First-principles data

Within DFT (PBE), a (010)-oriented Pt2GeSi surface in No. 11 (5.5-Å-thick slab) is found to have a density of states N(E) averaged over approximately E_F ± 0.2 eV of 0.470 states/eV per atom.
Within DFT-LDA, CoSn2 (cobalt distannide) in No. 140 is found to have a density of states N(E) averaged over approximately E_F ± 0.2 eV of 0.487 states/eV per atom.
a (100)-oriented NiCo2Si6 surface in No. 71 (3.8-Å-thick slab) was studied in DFT-LDA, where its density of states N(E) averaged over approximately E_F ± 0.2 eV equals 0.539 states/eV per atom.
a (110)-oriented PdNiSi2 surface in No. 25 (9.1-Å-thick slab) was studied in r2SCAN meta-GGA, where its density of states N(E) averaged over approximately E_F ± 0.2 eV equals 0.240 states/eV per atom.
Sn3Bi2 in No. 164 was studied in DFT (PBE) (remark: doubtful), where its density of states N(E) averaged over approximately E_F ± 0.2 eV equals 0.448 states/eV per atom.
Au6Ag in No. 12 was studied in DFT (PBEsol) (remark: doubtful: the k-mesh, or the interpolation on it, may be too coarse), where its density of states N(E) averaged over approximately E_F ± 0.2 eV equals 0.261 states/eV per atom.
a (110)-oriented MoNiSi surface in No. 216 (7.9-Å-thick slab) was studied in DFT (PBE), where its density of states N(E) averaged over approximately E_F ± 0.2 eV equals 1.067 states/eV per atom, its spin polarisation of the electronic states near the Fermi level equals 35.33 % and its maximum site-projected spin moment equals 0.625 μB.
Within RPBE, a (11-20)-oriented RhCo surface in No. 187 (8.0-Å-thick slab) is found to have a density of states N(E) averaged over approximately E_F ± 0.2 eV of 1.337 states/eV per atom, a spin polarisation of the electronic states near the Fermi level of -32.24 % and a maximum site-projected spin moment of 2.077 μB.
Within DFT (PBEsol), a (0001)-oriented hexagonal tantalum disilicide surface (8.7-Å-thick slab) is found to have a density of states N(E) averaged over approximately E_F ± 0.2 eV of 0.761 states/eV per atom.
a (11-20)-oriented Zr2CN surface in No. 166 (9.8-Å-thick slab) was studied in WC, where its density of states N(E) averaged over approximately E_F ± 0.2 eV equals 0.396 states/eV per atom.
Within DFT-LDA, the (110) surface of Fe2CoNi in Pmmm (8.1 Å film) is found to have a density of states N(E) averaged over approximately E_F ± 0.2 eV of 1.171 states/eV per atom, a spin polarisation of the electronic states near the Fermi level of -47.46 % and a maximum site-projected spin moment of 2.752 μB.
Within WC, tetragonal tungsten disilicide is found to have a density of states N(E) averaged over approximately E_F ± 0.2 eV of 0.085 states/eV per atom.